low quartz (silicon dioxide), Sn_{Si}-F_{i}, charge 0, spin 1/2, about C1 symmetry, nucleus: F with 1 Sn at 2.02 Å and 1 O at 2.06 Å, part of the defect, 2.06 Å from the atom with the most spin by HSE06 hybrid DFT (remark: HSE06, which gave the structure, may spread the hole too far; in a test radical the isotropic part was over 25% off the all-electron value) → isotropic part of the fluorine-19 hyperfine coupling 279 MHz, ¹⁹F dipolar hyperfine coupling T (A∥ = A_iso + 2T) 518 MHz